Computed values

Compound; Symmetry; Method; Band centre from the Fermi level (filled shells, As 4p) [eV]
Nb3C2As; P63/mmc; r²SCAN; -4.15